Simulation summary

crystal  system  functional  remark  principal ¹¹¹Cd hyperfine value (smallest in size) [MHz]  principal ¹¹¹Cd hyperfine value (middle in size) [MHz]  principal ¹¹¹Cd hyperfine value (largest in size) [MHz]
GaN  cadmium–sulfur complex (Cd_Ga–S_N), charge +1, spin 1/2, about C1 symmetry, nucleus: Cd with 3 N at 2.10 to 2.21 Å and 1 S at 2.40 Å, part of the defect, 2.21 Å from the atom with the most spin  DFT-HSE06  the isotropic part lacks core polarization  352  482  503